First-principles data

tetragonal LaVO4 (space group I41/amd) by r²SCAN => ΔE<sub>f</sub> -3.30 eV atom⁻¹
orthorhombic BC<sub>2</sub>Li (space group Cmcm) by r²SCAN => ΔE<sub>f</sub> -0.30 eV atom⁻¹
monoclinic KCd<sub>3</sub>Cl<sub>7</sub>·4H<sub>2</sub>O (space group P2<sub>1</sub>/m) by r2SCAN+rVV10 => ΔE<sub>f</sub> -1.33 eV atom⁻¹
tetragonal In<sub>2</sub>LiMg<sub>3</sub> (space group P4/mmm) by r²SCAN => ΔE<sub>f</sub> -0.15 eV atom⁻¹
orthorhombic LaPd (space group Cmcm) by r²SCAN => ΔE<sub>f</sub> -0.84 eV atom⁻¹ [expt.: formation enthalpy = -150 kJ/mol (298 K, high temperature calorimetry)]
monoclinic ordered In<sub>1.5</sub>Al<sub>0.5</sub>Se<sub>3</sub> (space group Pm) by r2SCAN+rVV10 => ΔE<sub>f</sub> -0.75 eV atom⁻¹
cubic AlLi<sub>2</sub>Sc (space group Fm-3m) by r²SCAN => ΔE<sub>f</sub> -0.16 eV atom⁻¹
hexagonal B<sub>2</sub>CaRu<sub>3</sub> (space group P6/mmm) by PBEsol => ΔE<sub>f</sub> -0.25 eV atom⁻¹
cubic Al<sub>7</sub>Sc (space group Fm-3m) by PBEsol => ΔE<sub>f</sub> -0.19 eV atom⁻¹
trigonal As<sub>2</sub>BaCu<sub>2</sub>K (space group P-3m1) by r²SCAN => ΔE<sub>f</sub> -0.63 eV atom⁻¹
orthorhombic BaBi<sub>2</sub>Ca<sub>2</sub> (space group Pnma) by r2SCAN+rVV10 => ΔE<sub>f</sub> -1.02 eV atom⁻¹
rhombohedral AsNaTe<sub>2</sub> (space group R-3m) by r2SCAN+rVV10 => ΔE<sub>f</sub> -0.41 eV atom⁻¹
monoclinic AlBeRe<sub>3</sub>Si<sub>4</sub> (space group Cm) by r²SCAN => ΔE<sub>f</sub> -0.46 eV atom⁻¹
NaBe2As2 (space group I4/mmm) by PBEsol => ΔE<sub>f</sub> -0.27 eV atom⁻¹
rhombohedral Nb<sub>3</sub>P<sub>2</sub>Te<sub>2</sub> (space group R-3m) by r2SCAN+rVV10 => ΔE<sub>f</sub> -0.69 eV atom⁻¹
cubic Ag<sub>3</sub>Ba<sub>4</sub> (space group I-43d) by r2SCAN+rVV10 => ΔE<sub>f</sub> -0.17 eV atom⁻¹
KCu2As (space group P4/nmm) by r²SCAN => ΔE<sub>f</sub> -0.25 eV atom⁻¹
tetragonal In<sub>2</sub>Se<sub>2</sub>Te (space group I4<sub>1</sub>md) by PBEsol => ΔE<sub>f</sub> -0.41 eV atom⁻¹
orthorhombic As<sub>2</sub>ClO<sub>4</sub>Y (space group Amm2) by r2SCAN+rVV10 => ΔE<sub>f</sub> -2.10 eV atom⁻¹
Rb2Na4Zn2O5 (space group C2/m) by r²SCAN => ΔE<sub>f</sub> -1.38 eV atom⁻¹
monoclinic ClF<sub>2</sub>NO<sub>2</sub> (space group P2/m) by r2SCAN+D4 => ΔE<sub>f</sub> -0.49 eV atom⁻¹
hexagonal NNaSn (space group P6<sub>3</sub>mc) by r²SCAN => ΔE<sub>f</sub> -0.18 eV atom⁻¹
hexagonal BiDyRh (space group P-62m) by PBEsol => ΔE<sub>f</sub> -0.78 eV atom⁻¹
monoclinic CaNb<sub>2</sub>O<sub>11</sub>P<sub>2</sub> (space group C2/c) by r²SCAN => ΔE<sub>f</sub> -2.85 eV atom⁻¹
rhombohedral Cd<sub>4</sub>Sc<sub>3</sub> (space group R-3) by r²SCAN => ΔE<sub>f</sub> -0.29 eV atom⁻¹
monoclinic CaN<sub>6</sub> (space group C2/m) by r²SCAN => ΔE<sub>f</sub> -0.14 eV atom⁻¹ [expt.: CaN6 (orthorhombic, Fddd): formation enthalpy = 14 kJ/mol]
orthorhombic IOSb (space group Pnma) by r2SCAN+D4 => ΔE<sub>f</sub> -0.93 eV atom⁻¹
rhombohedral H<sub>2</sub>LiPd (space group R-3m) by r²SCAN => ΔE<sub>f</sub> -0.27 eV atom⁻¹
trigonal AlCaHSi (space group P3m1) by r²SCAN => ΔE<sub>f</sub> -0.47 eV atom⁻¹
Al5AsO9 (space group Cmc21) by r2SCAN+rVV10 => ΔE<sub>f</sub> -2.99 eV atom⁻¹
CdSnAs2 (space group R-3m) by r2SCAN+rVV10 => ΔE<sub>f</sub> -0.05 eV atom⁻¹ [expt.: CdSnAs2 (I-42d): formation enthalpy = -60.7 kJ/mol]
rhombohedral B<sub>2</sub>KO<sub>6</sub>Ta (space group R-3) by HSE06 => ΔE<sub>f</sub> -2.66 eV atom⁻¹